Relaxed structures from a DFT study of interstitial O near the interface of Si4O5N2 on Si(001)

They can include metastable forms and reference structures, such as a clean host or a free molecule. Learned potentials proposed many of the starting structures, and made any amorphous part.

A periodic cell (H6N22O55Si154), relaxed in r2SCAN:
237
Lattice="11.5491 0 0 0 11.5491 0 -0.5436 -0.5228 28.8671" pbc="T T T"
O 10.912 7.279 0.159
O 0.397 11.321 0.286
O 3.309 11.293 0.312
Si 10.302 11.395 0.487
Si 2.199 3.542 0.649
Si 9.299 3.827 0.561
O 5.159 6.005 0.584
Si 4.576 7.514 0.644
Si 4.95 11.232 0.62
Si 5.2 3.268 0.82
Si 9.467 7.427 0.998
Si 2.276 7.561 1.003
Si 1.849 11.322 1.104
Si 9.56 1.764 1.792
O 5.556 8.05 1.831
Si 5.475 5.217 2.031
Si 1.793 5.503 2.016
Si 9.551 9.557 1.951
Si 5.486 1.437 2.123
Si 1.841 1.797 2.21
Si 9.377 5.495 2.223
Si 5.536 9.641 2.28
Si 1.819 9.395 2.364
Si 7.585 1.69 3.248
Si 11.357 1.82 3.382
Si 11.403 5.531 3.419
Si 7.391 5.578 3.413
Si 7.617 9.626 3.383
Si 3.649 5.534 3.498
Si 11.34 9.423 3.498
Si 3.694 1.693 3.615
Si 3.687 9.538 3.729
Si 7.499 3.615 4.719
Si 7.499 7.583 4.698
Si 11.385 3.656 4.825
Si 11.357 7.472 4.804
Si 11.364 11.415 4.763
Si 7.583 11.456 4.809
Si 3.695 3.653 4.899
Si 3.696 7.486 4.866
Si 3.638 11.419 5.04
Si 9.431 3.647 6.128
Si 9.409 7.501 6.128
Si 1.737 3.641 6.215
Si 5.641 3.629 6.195
Si 1.735 7.506 6.182
Si 5.639 7.524 6.175
Si 1.661 11.403 6.239
Si 5.655 11.395 6.209
Si 9.482 11.407 6.176
Si 5.649 5.581 7.524
Si 9.453 5.57 7.492
Si 1.705 9.451 7.532
Si 5.614 9.452 7.541
Si 9.444 9.451 7.504
Si 1.717 1.746 7.6
Si 5.623 1.731 7.586
Si 9.459 1.753 7.556
Si 1.732 5.584 7.553
Si 3.671 1.709 8.909
Si 7.541 1.7 8.929
Si 7.569 5.529 8.868
Si 3.685 5.569 8.874
Si 11.356 5.615 8.924
Si 7.533 9.448 8.899
Si 3.649 9.471 8.864
Si 11.354 9.468 8.904
Si 11.362 1.758 8.953
Si 3.676 3.63 10.248
Si 3.621 7.535 10.191
Si 7.583 7.471 10.162
Si -0.18 -0.176 10.313
Si 7.533 3.623 10.256
Si -0.177 3.679 10.289
Si -0.184 7.579 10.285
Si 7.521 11.345 10.33
Si 3.655 11.352 10.296
Si 5.605 7.322 11.384
Si 1.767 3.648 11.633
Si 5.602 3.569 11.6
Si 9.436 3.635 11.615
Si 9.434 7.597 11.63
Si 1.757 -0.175 11.693
Si 9.453 -0.16 11.689
Si 5.561 -0.136 11.678
Si 1.752 7.553 11.658
O 5.868 8.385 12.594
Si 5.52 5.526 12.803
Si 9.464 5.607 12.842
Si 5.564 1.741 13.047
Si 1.744 5.58 12.96
Si 1.74 1.755 13.066
Si 9.441 1.762 13.061
Si 1.813 9.468 13.09
Si 9.421 9.505 13.093
Si 5.633 9.795 13.363
Si 7.484 5.804 14.015
Si -0.226 5.442 14.25
Si 3.693 5.688 14.287
Si 7.488 1.758 14.404
Si -0.156 9.422 14.393
Si -0.19 1.714 14.451
Si 3.663 1.84 14.452
Si 3.663 9.546 14.624
Si 7.613 9.755 14.655
Si 7.328 3.902 15.292
Si -0.131 7.371 15.528
Si 7.51 7.589 15.573
Si -0.198 -0.235 15.819
Si -0.269 3.624 15.844
Si 3.607 3.844 15.754
Si 3.694 -0.023 15.892
Si 3.736 7.495 15.868
Si 7.655 0.082 16.145
Si 9.062 3.885 16.76
Si 5.622 4.476 16.811
Si 9.47 7.108 16.765
Si 5.78 6.829 16.95
Si 1.682 6.895 16.93
Si 1.7 0.24 17.067
H 1.609 1.734 17.077
Si 1.697 4.389 17.079
Si 5.578 0.011 17.347
N 9.285 5.457 17.412
Si 9.688 0.006 17.512
O 8.301 2.803 17.81
O 1.377 7.872 18.227
O 5.369 10.154 18.234
O 6.038 3.996 18.364
N 9.755 7.668 18.406
N 5.644 1.391 18.465
O 6.282 7.011 18.508
O 9.473 10.277 18.491
O 10.265 1.159 18.557
Si 6.898 2.644 18.637
O 1.984 3.728 18.566
Si 9.699 6.04 18.944
Si 1.84 -0.022 19.391
Si 9.379 8.963 19.428
O 11.134 5.48 19.454
N 3.557 -0.073 19.637
O 3.414 8.697 19.568
Si 4.426 9.97 19.571
Si 1.806 8.401 19.688
Si 4.535 1.353 19.823
Si 7.133 7.086 19.889
N 1.05 1.517 19.995
N 7.793 8.69 20.025
Si 10.874 1.35 20.068
O 7.399 2.353 20.141
Si 1.924 3.068 20.052
N 8.483 5.947 20.121
N 1.182 10.014 20.065
N 3.485 2.558 20.6
O 1.353 7.131 20.68
O 7.553 -0.277 20.826
Si 0.441 5.731 20.817
O 10.367 9.041 20.767
O 5.406 9.728 20.834
O 10.604 0.015 20.931
O 10.143 2.527 20.914
H 6.139 6.85 20.936
O 1.323 4.328 20.982
Si 7.012 9.767 21.086
Si -0.108 10.208 21.191
Si 7.043 1.209 21.259
N 5.363 1.18 21.374
Si 9.01 5.664 21.728
N 10.744 5.886 22.027
H 2.89 0.552 22.106
Si 3.874 1.637 22.1
O 8.616 4.179 22.231
Si 9.247 2.696 22.279
O 7.994 1.673 22.481
O 8.098 6.715 22.555
O 7.315 9.289 22.619
O 0.536 10.373 22.68
Si 7.228 7.829 23.323
O 5.641 7.435 23.364
O 10.176 2.468 23.571
O 3.943 2.063 23.673
H 1.249 4.724 23.728
Si 10.959 6.165 23.717
O 10.803 7.749 24.071
Si 1.006 10.894 24.169
H 7.072 4.384 24.323
N 0.859 5.459 24.304
O 3.225 8.092 24.333
O 2.514 -0.065 24.374
O 9.645 5.538 24.456
O 0.052 0.562 24.627
Si 4.705 7.511 24.683
Si 3.578 1.04 24.928
Si 10.483 1.675 24.942
N 7.834 7.75 24.924
N 0.877 9.489 25.133
N 7.107 4.95 25.16
Si 8.381 6.085 25.314
Si 10.905 8.758 25.344
O 4.912 0.267 25.424
O 4.598 6.023 25.363
O 9.788 9.918 25.42
Si 2.195 8.502 25.541
O 9.202 0.925 25.594
N 5.376 8.613 25.821
O 10.998 2.786 25.983
Si 1.348 5.546 25.959
Si 7.057 8.828 26.039
N 7.27 10.549 26.02
O 3.024 1.943 26.15
Si 5.73 5.14 26.157
O 1.806 7.076 26.209
Si 8.897 11.016 26.232
O 2.478 4.468 26.391
Si 5.931 -0.087 26.653
O 10.875 7.916 26.721
O 2.959 9.376 26.655
N 5.096 3.667 26.787
N 8.867 6.151 26.94
Si 3.402 3.285 27.015
N 0.004 5.255 27.003
Si 4.452 9.093 27.172
O 6.492 1.292 27.298
Si -0.392 3.617 27.35
O 6.29 6.029 27.407
Si 10.456 6.508 27.42
O 7.451 8.376 27.557
O 9.228 11.003 27.823
Si 6.081 2.748 27.92
Si 7.622 6.787 27.945
N 5.104 10.528 27.879
O 0.729 2.828 28.192
O 4.372 7.877 28.217
O 9.897 3.597 28.329
O 7.437 3.44 28.464
H 1.212 7.28 28.515
N 3.194 2.981 28.729

A periodic cell (H6N22O55Si154), relaxed in r2SCAN:
237
Lattice="11.5491 0 0 0 11.5491 0 -0.5436 -0.5228 28.8671" pbc="T T T"
O 10.896 7.292 0.164
O 3.29 11.323 0.315
O 0.379 11.353 0.296
Si 10.283 11.418 0.488
Si 2.189 3.556 0.648
Si 9.276 3.846 0.554
O 5.14 6.022 0.586
Si 4.559 7.532 0.647
Si 4.932 11.25 0.619
Si 5.191 3.284 0.818
Si 9.448 7.445 0.999
Si 2.258 7.584 1.007
Si 1.832 11.351 1.112
Si 9.526 1.792 1.784
O 5.535 8.069 1.836
Si 9.528 9.58 1.946
Si 5.457 5.234 2.033
Si 1.775 5.522 2.014
Si 5.469 1.456 2.125
Si 1.821 1.826 2.225
Si 9.352 5.511 2.218
Si 5.515 9.661 2.282
Si 1.799 9.421 2.368
Si 7.562 1.717 3.255
Si 11.315 1.871 3.37
Si 7.37 5.601 3.416
Si 11.377 5.553 3.41
Si 7.597 9.65 3.384
Si 3.631 5.556 3.498
Si 11.313 9.456 3.495
Si 3.684 1.724 3.623
Si 3.668 9.565 3.732
Si 11.307 -0.08 4.734
Si 7.476 3.643 4.73
Si 7.474 7.606 4.7
Si 7.553 -0.069 4.813
Si 11.351 3.694 4.838
Si 11.318 7.493 4.787
Si 3.687 3.684 4.912
Si 3.674 7.51 4.864
Si 3.619 11.448 5.043
Si 9.381 7.527 6.131
Si 1.607 -0.063 6.181
Si 9.447 -0.112 6.184
Si 1.719 3.673 6.211
Si 5.631 3.668 6.222
Si 9.396 3.69 6.154
Si 1.695 7.533 6.152
Si 5.615 7.551 6.178
Si 5.634 11.414 6.226
Si 1.587 9.526 7.417
Si 1.706 5.618 7.539
Si 9.398 5.619 7.531
Si 9.388 9.473 7.509
Si 1.711 1.783 7.605
Si 5.614 1.757 7.596
Si 9.44 1.784 7.566
Si 5.638 5.629 7.556
Si 5.565 9.464 7.558
Si 3.495 9.552 8.722
Si 3.67 1.734 8.926
Si 7.527 1.743 8.947
Si 3.656 5.602 8.872
Si 11.336 5.621 8.914
Si 7.493 9.466 8.934
Si 11.314 9.49 8.884
Si 11.354 1.774 8.952
Si 7.53 5.62 8.962
Si 3.396 7.635 10.042
Si -0.169 7.585 10.247
Si -0.176 -0.167 10.307
Si 7.523 -0.175 10.331
Si -0.177 3.69 10.29
Si 3.676 3.669 10.254
Si 7.525 3.668 10.278
Si 7.665 7.557 10.311
Si 3.652 11.342 10.269
O 4.716 8.171 10.839
Si 1.77 3.645 11.634
Si 9.442 3.64 11.622
Si 5.598 3.674 11.623
Si 1.703 7.536 11.647
Si 1.769 -0.182 11.679
Si 5.571 -0.204 11.673
Si 9.465 -0.16 11.688
Si 9.548 7.607 11.654
Si 5.912 7.691 11.835
Si 9.507 5.607 12.852
Si 5.547 5.665 12.876
Si 5.568 1.74 13.009
Si 1.761 5.572 12.961
Si 1.757 1.742 13.059
Si 9.457 1.757 13.061
Si 1.856 9.447 13.065
Si 9.507 9.503 13.099
Si 5.762 9.572 13.254
Si 7.546 5.779 14.062
Si -0.195 5.424 14.267
Si 3.696 5.675 14.32
Si -0.168 1.701 14.448
Si 7.492 1.728 14.383
Si 3.686 1.807 14.439
Si -0.086 9.418 14.408
Si 3.765 9.452 14.538
Si 7.67 9.673 14.617
Si 7.361 3.859 15.3
Si -0.099 7.358 15.535
Si 7.561 7.556 15.612
Si -0.154 -0.242 15.822
Si 3.757 -0.102 15.828
Si 3.626 3.804 15.754
Si -0.242 3.602 15.853
Si 3.751 7.473 15.888
Si 7.67 0.029 16.11
Si 9.092 3.852 16.77
Si 5.643 4.446 16.802
Si 9.514 7.078 16.786
Si 1.703 6.875 16.945
Si 1.772 0.179 17.043
Si 5.8 6.8 16.954
H 1.758 1.678 17.058
Si 1.723 4.366 17.082
Si 5.603 -0.035 17.33
N 9.314 5.424 17.424
Si 9.712 -0.03 17.496
O 8.322 2.766 17.81
O 1.381 7.841 18.244
O 5.379 10.114 18.223
O 6.054 3.958 18.353
N 9.793 7.633 18.426
O 10.276 1.128 18.545
N 5.665 1.348 18.452
O 6.291 6.973 18.516
O 9.498 10.239 18.476
Si 6.915 2.606 18.628
O 2.001 3.71 18.57
Si 9.717 6.005 18.959
Si 1.86 -0.054 19.379
Si 9.402 8.936 19.43
O 11.148 5.438 19.471
N 3.575 -0.104 19.633
O 3.426 8.667 19.573
Si 4.441 9.938 19.565
Si 1.817 8.373 19.702
Si 4.555 1.319 19.814
Si 7.148 7.061 19.892
N 1.064 1.488 19.975
Si 1.94 3.039 20.05
N 7.812 8.665 20.017
Si 10.887 1.327 20.053
O 7.41 2.328 20.135
N 8.494 5.921 20.128
N 1.196 9.99 20.069
N 3.501 2.526 20.591
O 1.365 7.101 20.695
O 7.57 -0.301 20.811
Si 0.455 5.7 20.832
O 10.38 9.025 20.776
O 5.425 9.7 20.824
O 10.613 -0.003 20.921
O 10.159 2.508 20.9
H 6.154 6.837 20.941
O 1.338 4.295 20.992
Si 7.03 9.743 21.075
Si -0.096 10.195 21.192
Si 7.06 1.182 21.253
N 5.38 1.153 21.369
Si 9.016 5.644 21.737
N 10.751 5.868 22.036
H 2.913 0.521 22.102
Si 3.89 1.611 22.092
O 8.625 4.154 22.23
Si 9.264 2.675 22.268
O 8.016 1.645 22.471
O 8.097 6.692 22.562
O 7.331 9.271 22.609
O 0.54 10.376 22.683
Si 7.229 7.817 23.32
O 5.638 7.438 23.363
O 10.195 2.457 23.561
O 3.948 2.055 23.661
Si 10.957 6.162 23.724
H 1.236 4.711 23.75
O 10.798 7.748 24.073
Si 1.005 10.896 24.174
H 7.07 4.379 24.329
N 0.857 5.462 24.313
O 3.219 8.096 24.334
O 2.514 -0.065 24.375
O 9.642 5.535 24.462
O 0.056 0.562 24.642
Si 4.7 7.517 24.681
Si 3.576 1.043 24.924
Si 10.484 1.677 24.943
N 7.83 7.749 24.924
N 0.871 9.489 25.135
N 7.101 4.952 25.162
Si 8.376 6.084 25.318
Si 10.898 8.759 25.344
O 4.909 0.274 25.425
O 4.591 6.028 25.359
O 9.781 9.921 25.419
Si 2.191 8.506 25.543
O 9.197 0.929 25.584
N 5.37 8.62 25.82
O 10.983 2.796 25.983
Si 1.341 5.554 25.968
Si 7.051 8.833 26.034
N 7.264 10.555 26.018
O 3.017 1.951 26.14
Si 5.721 5.145 26.155
O 1.802 7.082 26.216
Si 8.891 11.023 26.228
O 2.469 4.474 26.395
Si 5.926 -0.08 26.656
O 10.866 7.92 26.722
O 2.954 9.384 26.653
N 5.085 3.673 26.783
N 8.858 6.153 26.944
Si 3.392 3.29 27.013
N -0.003 5.263 27.012
Si 4.447 9.102 27.171
O 6.485 1.3 27.301
Si -0.403 3.623 27.352
O 6.278 6.038 27.405
Si 10.446 6.515 27.426
O 7.444 8.383 27.553
O 9.22 11.019 27.819
Si 6.071 2.758 27.916
Si 7.61 6.794 27.943
N 5.093 10.538 27.881
O 0.72 2.832 28.191
O 4.365 7.887 28.217
O 9.89 3.605 28.335
O 7.425 3.464 28.443
H 1.194 7.307 28.52
N 3.184 2.99 28.728

A periodic cell (H6N22O55Si154, charge +1, net moment 1 μB), relaxed in r2SCAN:
237
Lattice="11.5491 0 0 0 11.5491 0 -0.5436 -0.5228 28.8671" pbc="T T T"
O 10.909 7.277 0.159
O 0.394 11.319 0.302
O 3.308 11.295 0.331
Si 10.297 11.396 0.484
Si 2.197 3.538 0.643
Si 9.295 3.828 0.556
O 5.159 6.001 0.591
Si 4.58 7.513 0.643
Si 4.952 11.237 0.615
Si 5.197 3.264 0.811
Si 9.462 7.425 0.991
Si 2.277 7.557 0.999
Si 1.845 11.321 1.11
Si 9.556 1.765 1.797
O 5.559 8.052 1.832
Si 5.475 5.213 2.033
Si 1.793 5.501 2.022
Si 9.544 9.554 1.953
Si 5.489 1.44 2.13
Si 1.836 1.801 2.222
Si 9.376 5.495 2.224
Si 5.536 9.638 2.289
Si 1.816 9.384 2.371
Si 7.587 1.689 3.252
Si 11.352 1.819 3.385
Si 11.401 5.527 3.417
Si 7.392 5.573 3.414
Si 7.617 9.626 3.389
Si 3.648 5.525 3.498
Si 11.333 9.426 3.497
Si 3.694 1.69 3.615
Si 3.682 9.533 3.732
Si 7.499 3.614 4.724
Si 7.499 7.58 4.7
Si 11.382 3.656 4.831
Si 11.358 7.469 4.804
Si 11.362 11.412 4.77
Si 7.583 11.455 4.816
Si 3.694 3.649 4.906
Si 3.697 7.477 4.871
Si 3.639 11.413 5.046
Si 9.43 3.644 6.131
Si 9.409 7.502 6.126
Si 1.736 3.639 6.216
Si 5.642 3.625 6.197
Si 1.734 7.506 6.182
Si 5.641 7.523 6.176
Si 1.659 11.403 6.243
Si 5.656 11.394 6.213
Si 9.48 11.408 6.182
Si 5.646 5.579 7.524
Si 9.456 5.569 7.489
Si 1.71 9.448 7.535
Si 5.615 9.449 7.543
Si 9.445 9.448 7.505
Si 1.718 1.745 7.604
Si 5.622 1.73 7.59
Si 9.46 1.753 7.56
Si 1.732 5.581 7.552
Si 3.671 1.708 8.911
Si 7.541 1.699 8.931
Si 7.571 5.53 8.863
Si 3.684 5.569 8.873
Si 11.356 5.617 8.923
Si 7.534 9.447 8.899
Si 3.652 9.47 8.867
Si 11.353 9.468 8.904
Si 11.361 1.758 8.955
Si 3.675 3.631 10.246
Si 3.622 7.532 10.189
Si 7.586 7.467 10.157
Si -0.176 -0.177 10.312
Si 7.532 3.624 10.252
Si -0.174 3.68 10.286
Si -0.18 7.577 10.283
Si 7.522 11.344 10.329
Si 3.658 11.352 10.297
Si 5.608 7.321 11.382
Si 1.767 3.65 11.633
Si 5.601 3.575 11.598
Si 9.436 3.637 11.611
Si 9.435 7.6 11.626
Si 1.758 -0.174 11.694
Si 9.454 -0.16 11.686
Si 5.562 -0.132 11.679
Si 1.754 7.555 11.658
O 5.877 8.397 12.576
Si 5.518 5.529 12.803
Si 9.466 5.609 12.837
Si 5.566 1.746 13.043
Si 1.745 5.583 12.957
Si 1.742 1.756 13.064
Si 9.444 1.762 13.055
Si 1.816 9.468 13.09
Si 9.423 9.506 13.09
Si 5.636 9.797 13.361
Si 7.485 5.81 14.015
Si -0.226 5.444 14.249
Si 3.691 5.692 14.29
Si 7.491 1.761 14.403
Si -0.155 9.424 14.393
Si -0.189 1.714 14.451
Si 3.664 1.842 14.452
Si 3.667 9.548 14.623
Si 7.615 9.759 14.654
Si 7.329 3.905 15.287
Si -0.129 7.373 15.526
Si 7.511 7.594 15.57
Si -0.196 -0.235 15.817
Si -0.266 3.626 15.84
Si 3.609 3.845 15.752
Si 3.695 -0.021 15.891
Si 3.737 7.499 15.869
Si 7.657 0.086 16.144
Si 9.063 3.886 16.762
Si 5.625 4.48 16.81
Si 9.471 7.109 16.767
Si 1.682 6.898 16.933
Si 5.783 6.834 16.951
Si 1.701 0.242 17.068
H 1.608 1.735 17.068
Si 1.7 4.391 17.082
Si 5.578 0.013 17.349
N 9.287 5.457 17.408
Si 9.691 0.009 17.515
O 8.3 2.803 17.804
O 1.374 7.876 18.224
O 5.37 10.155 18.229
O 6.043 3.999 18.358
N 9.754 7.669 18.403
N 5.644 1.394 18.462
O 6.285 7.013 18.505
O 9.473 10.276 18.486
O 10.267 1.162 18.555
Si 6.899 2.644 18.638
O 1.986 3.726 18.562
Si 9.699 6.041 18.945
Si 1.841 -0.02 19.395
O 11.135 5.482 19.45
Si 9.378 8.964 19.427
N 3.559 -0.071 19.632
O 3.415 8.698 19.56
Si 4.427 9.971 19.569
Si 1.807 8.403 19.688
Si 4.536 1.355 19.823
Si 7.133 7.088 19.89
N 1.051 1.518 19.993
N 7.793 8.691 20.024
Si 10.875 1.352 20.069
O 7.401 2.353 20.138
Si 1.925 3.068 20.052
N 8.483 5.948 20.12
N 1.184 10.016 20.065
N 3.486 2.559 20.599
O 1.354 7.132 20.677
O 7.553 -0.276 20.823
Si 0.442 5.733 20.815
O 10.369 9.04 20.763
O 5.407 9.728 20.831
O 10.604 0.015 20.928
O 10.143 2.529 20.912
H 6.136 6.85 20.933
O 1.323 4.329 20.978
Si 7.012 9.768 21.086
Si -0.108 10.208 21.19
Si 7.044 1.209 21.259
N 5.364 1.182 21.372
Si 9.01 5.664 21.727
N 10.744 5.887 22.025
H 2.891 0.553 22.104
Si 3.876 1.638 22.1
O 8.615 4.179 22.23
Si 9.247 2.697 22.278
O 7.995 1.673 22.48
O 8.098 6.715 22.555
O 7.313 9.29 22.618
O 0.534 10.371 22.68
Si 7.226 7.83 23.32
O 5.639 7.435 23.364
O 10.177 2.469 23.57
O 3.945 2.062 23.674
H 1.255 4.728 23.727
Si 10.959 6.164 23.715
O 10.802 7.747 24.074
Si 1.004 10.893 24.168
H 7.068 4.385 24.321
N 0.858 5.459 24.304
O 3.222 8.094 24.336
O 2.513 -0.068 24.374
O 9.646 5.536 24.456
O 0.051 0.561 24.628
Si 4.702 7.512 24.681
Si 3.576 1.037 24.925
Si 10.483 1.675 24.938
N 7.832 7.748 24.923
N 0.875 9.489 25.136
N 7.106 4.948 25.159
Si 8.38 6.084 25.31
Si 10.903 8.757 25.344
O 4.909 0.265 25.428
O 4.594 6.024 25.364
O 9.786 9.917 25.422
Si 2.192 8.503 25.543
O 9.201 0.927 25.594
N 5.375 8.613 25.822
O 10.998 2.784 25.982
Si 1.347 5.547 25.958
Si 7.056 8.826 26.037
N 7.27 10.548 26.023
O 3.021 1.939 26.15
Si 5.728 5.141 26.153
O 1.805 7.076 26.215
Si 8.897 11.018 26.227
O 2.474 4.468 26.397
Si 5.932 -0.087 26.651
O 10.872 7.918 26.724
O 2.955 9.374 26.662
N 5.093 3.667 26.786
N 8.864 6.148 26.938
Si 3.399 3.283 27.006
N 0.003 5.255 27.006
Si 4.451 9.092 27.169
O 6.493 1.29 27.301
Si -0.397 3.618 27.345
O 6.284 6.026 27.41
Si 10.453 6.508 27.417
O 7.448 8.375 27.558
O 9.229 11.007 27.823
Si 6.079 2.747 27.911
Si 7.618 6.785 27.938
N 5.101 10.529 27.882
O 0.72 2.825 28.196
O 4.375 7.881 28.223
O 9.894 3.595 28.328
O 7.429 3.442 28.471
H 1.208 7.282 28.515
N 3.191 2.976 28.729

A periodic cell (H6N22O55Si154), relaxed in r2SCAN:
237
Lattice="11.5491 0 0 0 11.5491 0 -0.5436 -0.5228 28.8671" pbc="T T T"
O 10.93 7.292 0.153
O 0.426 11.344 0.277
O 3.328 11.322 0.316
Si 9.316 3.841 0.549
Si 10.332 11.412 0.483
O 5.166 6.026 0.584
Si 4.589 7.537 0.648
Si 4.969 11.254 0.618
Si 2.207 3.562 0.652
Si 5.204 3.282 0.818
Si 9.489 7.449 0.997
Si 2.29 7.587 1.007
Si 1.869 11.349 1.107
Si 9.598 1.786 1.782
O 5.573 8.072 1.833
Si 9.582 9.582 1.948
Si 5.492 5.235 2.026
Si 1.812 5.527 2.018
Si 5.508 1.457 2.126
Si 1.86 1.823 2.22
Si 9.406 5.511 2.211
Si 5.56 9.665 2.277
Si 1.841 9.424 2.369
Si 7.626 1.712 3.219
Si 11.378 1.857 3.397
Si 7.418 5.597 3.397
Si 11.425 5.558 3.42
Si 7.647 9.655 3.371
Si 3.671 5.559 3.497
Si 11.363 9.457 3.505
Si 3.716 1.719 3.621
Si 3.712 9.568 3.729
Si 7.548 3.626 4.689
Si 7.539 7.609 4.676
Si 7.619 -0.056 4.789
Si 11.41 3.699 4.847
Si 11.382 7.499 4.802
Si 11.388 11.451 4.772
Si 3.723 3.682 4.904
Si 3.726 7.514 4.861
Si 3.66 11.445 5.047
Si 9.446 3.696 6.146
Si 9.437 7.533 6.127
Si 5.686 7.554 6.146
Si 5.697 -0.107 6.185
Si 9.502 -0.102 6.18
Si 5.701 3.627 6.153
Si 1.77 3.687 6.236
Si 1.762 7.535 6.175
Si 1.683 -0.114 6.254
Si 5.762 5.58 7.445
Si 9.474 5.624 7.526
Si 1.73 9.469 7.532
Si 5.684 9.498 7.495
Si 9.48 9.484 7.497
Si 1.734 1.784 7.613
Si 5.635 1.762 7.588
Si 9.468 1.794 7.563
Si 1.793 5.639 7.575
Si 3.839 5.583 8.776
Si 3.717 9.541 8.792
Si 3.681 1.763 8.931
Si 7.546 1.76 8.935
Si -0.155 5.641 8.938
Si 7.584 5.617 8.924
Si 7.574 9.495 8.896
Si 11.377 9.488 8.916
Si 11.37 1.786 8.959
Si 3.996 7.577 10.009
Si 3.692 3.712 10.249
Si -0.179 -0.154 10.316
Si 3.662 -0.174 10.281
Si 7.527 -0.158 10.314
Si -0.178 3.702 10.299
Si 7.523 3.682 10.269
Si 7.592 7.575 10.251
Si 11.288 7.596 10.292
O 2.749 7.287 10.997
Si 9.427 3.647 11.621
Si 1.76 3.693 11.64
Si 5.595 3.698 11.622
Si 5.697 7.681 11.578
Si 1.753 -0.178 11.691
Si 9.448 -0.151 11.688
Si 5.564 -0.15 11.657
Si 9.428 7.604 11.661
Si 1.427 7.527 11.895
Si 5.479 5.719 12.82
Si 9.419 5.604 12.866
Si 1.737 1.765 13.049
Si 5.55 1.769 13.014
Si 9.425 1.765 13.063
Si 1.599 5.529 13.098
Si 5.594 9.531 13.098
Si 9.407 9.505 13.091
Si 1.72 9.499 13.153
Si 7.441 5.775 14.049
Si 3.633 5.689 14.301
Si -0.202 1.712 14.446
Si 7.458 1.729 14.39
Si 3.657 1.816 14.435
Si 11.206 5.383 14.353
Si -0.226 9.439 14.458
Si 3.683 9.452 14.526
Si 7.513 9.632 14.53
Si 7.292 3.861 15.302
Si -0.174 7.36 15.551
Si 7.49 7.549 15.599
Si 3.583 3.816 15.741
Si -0.226 -0.216 15.843
Si 3.716 -0.102 15.815
Si 11.228 3.571 15.905
Si 3.701 7.473 15.883
Si 7.59 -0.01 16.072
Si 9.021 3.851 16.779
Si 5.585 4.446 16.816
Si 9.444 7.084 16.795
Si 1.648 6.877 16.935
Si 1.727 0.171 17.032
H 1.72 1.67 17.047
Si 5.747 6.798 16.965
Si 1.674 4.365 17.075
Si 5.55 -0.042 17.325
N 9.245 5.426 17.429
Si 9.644 -0.029 17.503
O 8.252 2.754 17.802
O 1.339 7.844 18.236
O 5.332 10.108 18.222
O 5.992 3.953 18.366
N 9.739 7.631 18.433
N 5.616 1.338 18.451
O 6.254 6.974 18.523
O 9.446 10.234 18.478
O 10.197 1.124 18.564
Si 6.854 2.6 18.632
O 1.977 3.708 18.559
Si 9.671 6.002 18.961
Si 1.817 -0.058 19.368
Si 9.358 8.935 19.439
O 11.107 5.436 19.46
N 3.53 -0.112 19.635
O 3.387 8.66 19.574
Si 4.4 9.933 19.567
Si 1.778 8.371 19.694
Si 4.511 1.309 19.814
Si 7.109 7.057 19.901
N 1.019 1.486 19.957
Si 1.902 3.034 20.037
N 7.771 8.661 20.03
Si 10.841 1.324 20.057
O 7.36 2.329 20.137
N 8.457 5.915 20.138
N 1.154 9.987 20.057
N 3.46 2.521 20.586
O 1.33 7.096 20.683
O 7.53 -0.3 20.815
Si 0.422 5.695 20.818
O 10.344 9.027 20.78
O 5.385 9.699 20.828
O 10.584 -0.003 20.937
O 10.119 2.507 20.907
O 1.302 4.29 20.977
H 6.118 6.826 20.952
Si 6.99 9.745 21.082
Si -0.125 10.192 21.193
Si 7.018 1.183 21.256
N 5.338 1.145 21.368
Si 8.993 5.642 21.742
N 10.73 5.862 22.031
H 2.86 0.537 22.108
Si 3.852 1.615 22.092
O 8.596 4.157 22.246
Si 9.228 2.674 22.277
O 7.976 1.648 22.474
O 8.092 6.702 22.568
O 7.303 9.28 22.617
O 0.538 10.365 22.675
Si 7.225 7.824 23.328
O 5.64 7.428 23.372
O 10.165 2.453 23.565
O 3.932 2.057 23.66
H 1.245 4.721 23.731
Si 10.957 6.163 23.715
O 10.803 7.75 24.06
Si 1.013 10.891 24.162
H 7.074 4.39 24.333
N 0.863 5.466 24.299
O 3.23 8.1 24.336
O 2.522 -0.072 24.379
O 9.648 5.539 24.464
O 0.062 0.562 24.614
Si 4.708 7.519 24.691
Si 3.583 1.04 24.925
Si 10.496 1.676 24.937
N 7.837 7.756 24.927
N 0.881 9.488 25.128
N 7.109 4.96 25.167
Si 8.384 6.092 25.32
Si 10.908 8.759 25.333
O 4.925 0.279 25.417
O 4.599 6.035 25.38
O 9.794 9.923 25.412
Si 2.2 8.508 25.544
O 9.221 0.932 25.605
N 5.382 8.629 25.821
O 11.032 2.79 25.964
Si 1.355 5.552 25.954
Si 7.063 8.839 26.039
N 7.282 10.56 26.019
O 3.034 1.946 26.148
Si 5.735 5.152 26.167
O 1.816 7.079 26.211
Si 8.911 11.02 26.233
O 2.48 4.468 26.383
Si 5.943 -0.072 26.648
O 10.882 7.918 26.709
O 2.962 9.384 26.658
N 5.102 3.677 26.789
N 8.873 6.161 26.944
Si 3.408 3.291 27.011
N 0.012 5.261 26.998
Si 4.459 9.111 27.172
O 6.505 1.307 27.294
Si -0.382 3.621 27.336
O 6.299 6.041 27.416
Si 10.465 6.514 27.416
O 7.457 8.389 27.557
O 9.246 11.002 27.822
Si 6.086 2.758 27.922
N 5.112 10.547 27.874
Si 7.632 6.802 27.95
O 0.725 2.839 28.204
O 4.387 7.898 28.22
O 9.885 3.596 28.283
O 7.434 3.454 28.482
H 1.225 7.308 28.519
N 3.198 2.995 28.726
